tetragonal ordered Cs0.5K0.5F(110) slab in #123, 11.7 Å thick film by PBE → surface energy per unit area 0.08 J/m2
tetragonal Pb2BiLa in #123 by PBEsol → Γ-point frequency of the computational cell's topmost phonon branch 118.0 1/cm
HfPtS2Se2 in Pm, sheet, 1 layer by r²SCAN → orientationally averaged effective hole mass (harmonic average) 0.350 m0
cubic In4As3N in #221 by vdW-DF-C09 (remark: doubtful: it includes the strain energy of another functional's geometry) → formation enthalpy 0.20 eV atom⁻¹